Computed values

polar orthorhombic Hf0.25Zr0.75O2 (space group 29) with cation-site Sc at 6.25% and compensating O vacancies on 1.56% of the O sublattice, fully relaxed, single Zr23Hf7Sc2O63 SQS by r2SCAN+rVV10 (remark: not checked against measurements) -> mean optical permittivity 4.93
Ru(0001), with a quarter layer of O in hcp hollows (2×2), C atom (in C4F5; bonded to 2 F and C, and to Ru of the surface) of reacted hexafluorobutadiene (split into F (on Ru) and C4F5 (on O and Ru)), coverage 0.99 per nm² by r2SCAN ΔSCF on r2SCAN+rVV10 geometries (remark: its lab check passed, but had no case like this; other products may be lower) -> core-level C 1s binding energy (from the Fermi level, calibrated to one measured line) 287.11 eV
aqueous cleavage of the Ge-O bond of Ge(OH)3-OSiH3 (a cluster model of SiGe's oxide) by H2O2 (keeping its O-O bond), associative alternative to the lowest reaction path identified, at 1 M etchant with 3 more explicit waters by ωB97M-V/SMD//B3LYP-D4 (remark: this method missed its lab check) -> Gibbs energy barrier at 25 °C (largest rise from the reactants or any minimum reached first) 73.1 kJ/mol
non-crystalline SiO2 with 4.1 surface OH per nm², reaction O-H* + O-SiH3* → (O)2SiH2* + H2 (later ligand exchange; following O-H* + SiH3(NiPr2) → O-SiH3* + HNiPr2; the grafted Si is bonded to one O of the surface), 1.45 nm² slab cell by ωB97M-V//r2SCAN+rVV10 with a CCSD(T) cluster correction (remark: r2SCAN+rVV10 missed its lab check on barriers; one patch of a glass that a learned potential made) -> activation barrier 1.51 eV, reverse barrier (from the adsorbed products) 2.31 eV
electron-impact fragmentation of TeO2F gas into the cation TeO2⁺ and the atomic anion F⁻ by B2GP-PLYP-D3(BJ)//ωB97X-D3(BJ) (remark: not checked against measurements) -> thermochemical threshold energy at 0 K 9.72 eV
IGZO (InGaZnO4) (P2/m), v_In defect, with an ordered cation distribution, In sublattice site surrounded by 6 O at 2.19 Å on average, net spin moment 2 μB when the charge is -1 and 1 μB when it is -2 by HSE06 (remark: one charge is never the lowest (negative U); such energies were too low in their lab check) -> vertical emission energy if radiative (electron capture at charge -1) 0.55 eV, vertical photoionization energy (hole release from charge -1) 2.47 eV
hydroxylated α-Al2O3(0001), with 15.3 bridging OH per nm², band of the bend of OH bonded to two Al and Mo (the 3rd highest in wavenumber of 4 such; one mode per cell) at the reacting site after the step O-H* + MoOCl4 → O-MoOCl3* + HCl, 1.4 nm² cell by PBEsol (remark: such values missed their lab check in r2SCAN+rVV10; the product may have lower forms) -> harmonic wavenumber 847 cm-1
pair of neutral Zn and Zr atoms in vacuum, lowest-energy state found, with respect to the isolated atoms by scalar-relativistic CCSD(T) (remark: not checked against measurements; less sure, as one determinant describes the pair poorly) -> interaction energy (1.8 Å apart) 5.802 eV, interaction energy (2 Å apart) 2.680 eV